DFT results

r2SCAN run on InSe2, 2D sheet finished: ionization energy = 5.89 eV
r2SCAN run on AlInSe2 (P-1), (0 1 0) surface, 15.1 Å film finished: ionization energy = 5.24 eV
HSE06 run on Bi2Hf3P2Ti (P3m1), (11-20) surface, 5.6 Å film finished: ionization energy = 4.34 eV
HISS run on RbUAuTe3 (Cmcm), (110) surface, 4.2 Å film (remark: doubtful: this k-mesh is coarse for a metal) finished: ionization energy = 5.01 eV
HSEsol run on Mg4SeTe3 (R3m), (11-20) surface, 8.9 Å film finished: ionization energy = 6.44 eV
PBEsol+D3 run on MgCu2Se2 (R-3m), (11-20) surface, 7.8 Å film finished: ionization energy = 4.83 eV
optB86b-vdW run on SSe3Sn3 (P21/m), 2D sheet, 1 layer finished: ionization energy = 5.00 eV
HSE06 run on LaO6OsRa2 (Fm-3m), (1 1 0) surface, 12.2 Å film (remark: not the ground state) finished: ionization energy = 3.78 eV
LDA run on LiBaP (P-6m2), (11-20) surface, 17.5 Å film finished: ionization energy = 2.97 eV
HISS run on KMnVF6 (P312), (11-20) surface, 10.9 Å film finished: ionization energy = 7.55 eV
r2SCAN+D3(BJ)-ATM run on CuO4S, 2D sheet finished: ionization energy = 7.73 eV
PBEsol run on Pb5S7Sn2 (P-1), (0 1 0) surface, 13.0 Å film finished: ionization energy = 4.39 eV